DFT results

| Compound | Case | Functional | Remark | Result |
|---|---|---|---|---|
| α-cristobalite SiO2(101) terminated by 4.9 non-geminal single silanol groups per nm² | reaction O-Co(iPr-amd)* + HCOOH → O-Co(O2CH)* + HiPr-amd (co-reactant's ligand exchange; following O-H* + Co(iPr-amd)2 → O-Co(iPr-amd)* + HiPr-amd; the grafted Co is bonded to one O and one OH of the surface; iPr-amd = N,N'-diisopropylacetamidinato), in-plane supercell area 1.63 nm² | r2SCAN+rVV10 | the reference surface isn't in its lowest form; the reference surface relaxed to a lower form | TS distance between the H and N atoms that become bonded 1.64 Å; TS distance between the Co and O atoms that become bonded 2.88 Å; transition-state interatomic distance of the O–H bond broken in the reaction 1.03 Å; TS bond length of the shorter of the two Co–N bonds that are cleaved 2.04 Å; transition-state interatomic distance of the Co–N bond broken in the reaction, larger of two values 2.06 Å; lower limit of the transition-state imaginary frequency 53 cm-1 |
| amorphous Al2O3 with 7.2 OH per nm² | N atom (bonded to C and W) of intact adsorbed W(NtBu)2(NMe2)2, coverage 0.45 per nm² | r2SCAN ΔSCF on r2SCAN+rVV10 geometries | not checked against measurements; one small patch, and a learned potential made the glass; the surface is metastable, as it has a lower form; at best metastable, as a reacted form is lower | core-level N 1s binding-energy shift (relative to N bonded to C and W in gaseous W(NtBu)2(NMe2)2) 0.69 eV; initial-state part of the N 1s shift (relative to N bonded to C and W in gaseous W(NtBu)2(NMe2)2) 1.28 eV; final-state (screening) part of the N 1s shift (relative to N bonded to C and W in gaseous W(NtBu)2(NMe2)2) -0.59 eV |
| 3C-SiC(001)-2×1 with H on all other surface sites | reaction SiH2(g) + CH3* → CH2(SiH3)* (insertion in a surface bond) at a surface Si atom, neighbouring Si atom carrying H, lateral cell area 1.52 nm² | transition-state theory on RPBE//r2SCAN+rVV10 | not checked against measurements; a structure isn't fully relaxed | log rate (base 10, s⁻¹ per free site) with the gas at 1 Torr as the initial state, at 1100 °C -0.1; log rate (base 10, s⁻¹ per free site) with the gas at 1 Torr as the initial state, at 1350 °C 0.4; log rate (base 10, s⁻¹ per free site) with the gas at 1 Torr as the initial state, at 1600 °C 0.8 |
| SiH4 adsorbed on Si-terminated PtSi(011) (axes b < a < c) precovered with 3.8 CH2CHCH2 per nm² | slab cell with a surface area of 1.58 nm² | rev-vdW-DF2 | this method missed its lab check on clean surfaces | energy of adsorption (negative = exothermic) -0.27 eV; ΔE_ads relative to the clean surface (positive = weaker adsorption) -0.06 eV |